r2SCAN+rVV10 run on wurtzite ZnO with Mn on 25% of the cation sites, stress-free, one quasi-random Zn36Mn12O48 cell, lowest unconstrained path found for polarization reversal in 48 formula units (remark: not checked against measurements; an electronic state is unsure; a structure has almost no gap, so the k-mesh may be too coarse) finished: ferroelectric switching barrier = 62.7 meV per formula unit
DFT-r2SCAN run on polar orthorhombic (Pca2_1) ZrO2, Sr on 3.12% of cation sites, compensating O vacancies on 1.56% of O sites, uncompensated O vacancies on 3.12% of O sites, fully relaxed at zero stress, one Zr31SrO61 special quasirandom structure, uniform switching path that exchanges the polar and spacer layers (remark: not checked against measurements) finished: ferroelectric switching barrier = 39.4 meV per formula unit, E_reversed − E_initial (dopants fixed in place) = 29.3 meV per formula unit, c-axis spontaneous polarization, half the polarization change on switching = 44.1 μC cm⁻²